Compound; Space group; System; Theory; Remark; a_iso(²⁷Al) [MHz]; ²⁷Al dipolar hyperfine coupling b (A_∥ = a_iso + 2b) [MHz]
wurtzite AlN; P63mc; S on N's site next to Sc on Al's site, charge 0, spin 1/2, about Cs symmetry, nucleus: Al with 4 N at 1.84 to 1.91 Å, 3.1 Å from the atom with the most spin, mean of 2 alike; DD-PBE0 on HSE06 geometries; the isotropic part lacks core polarization; -0.14; 2.10